[r²SCAN+U] YMnGeO5 (#2), for T = 600 K: a-axis κph within one 100 nm crystallite = 1.8 W/(m·K), lattice thermal conductivity κL of an individual 100 nm crystallite along the b axis = 2.2 W/(m·K), c-axis κph within one 100 nm crystallite = 2.0 W/(m·K)
[r²SCAN+U] BaV(PO4)2 (#12), for T = 300 K: a-axis κph within one 100 nm crystallite = 2.0 W/(m·K), lattice thermal conductivity κL of an individual 100 nm crystallite along the b axis = 3.3 W/(m·K), c-axis κph within one 100 nm crystallite = 1.3 W/(m·K)
[r²SCAN+U] MgFeGeO4 (#74), for T = 300 K: a-axis κph within one 100 nm crystallite = 10 W/(m·K), lattice thermal conductivity κL of an individual 100 nm crystallite along the b axis = 12 W/(m·K), c-axis κph within one 100 nm crystallite = 9.9 W/(m·K)
[r2SCAN meta-GGA] Li2BaSiS4 (I-42m), at 600 K: a-axis κph within one 100 nm crystallite = 1.3 W/(m·K), lattice thermal conductivity κL of an individual 100 nm crystallite along the b axis = 1.3 W/(m·K), c-axis κph within one 100 nm crystallite = 1.1 W/(m·K)